Simulation summary

According to rev-vdW-DF2, Ga5N4Sb (R3m) has a density of states within about 0.2 eV of the Fermi level of 0.133 states/eV per atom.
According to r2SCAN meta-GGA, Pt4CuAl5 (P4/mmm) has a density of states within about 0.2 eV of the Fermi level of 0.268 states/eV per atom.